Computed values

Calculations on RhAuCuZn (#216) with DFT-LDA (remark: doubtful: it includes the strain energy of another functional's geometry) yield a formation energy of -0.17 eV atom⁻¹.
With r²SCAN+SOC, we obtain for a neutral C interstitial in HfZr3NbN5 (I4mm) (50-atom cell) (remark: doubtful: the cells may differ in a second way, such as a distortion that only some of them made, so their differences needn't come from the stated change) a density of electronic states g(E) within roughly 0.4 eV on either side of the Fermi level of 0.266 states/eV per atom.